Calculated properties

(010) marcasite CrSb$_2$ surface, 10.1 Å thick film
functional: DFT (PBEsol)
density of electronic states g(E) within roughly 0.2 eV on either side of the Fermi level: 0.688 states/eV per atom
degree of spin polarisation around E$_F$: 28.61 %
maximum site-projected spin moment: 3.304 Bohr magnetons